{"formula": "IrSi/BeTe(001) Schottky junction", "xc": "r²SCAN", "interfacial energy γ [J m⁻²]": 1.63}